First-principles data

With r2SCAN+rVV10, we obtain for KInSn4S10 in C2/m (orbitals: In K S Sn) a share of Sn p at the top of a free layer's filled states of 0.00 %, a share of In s at the bottom of a free layer's empty states of 3 %, a share of In p at the bottom of a free layer's empty states of 0.00 %, a share of K s at the bottom of a free layer's empty states of 1 %, a share of S s at the bottom of a free layer's empty states of 1 % and a share of S p at the bottom of a free layer's empty states of 50 %.